| formula | symmetry | system | functional | cell volume per atom [Å³/atom] |
|---|---|---|---|---|
| ScAgSSe | Cm | -2% biaxial strain in the (010) plane | MACE-MPA-0 (machine-learned potential) | 20.6 |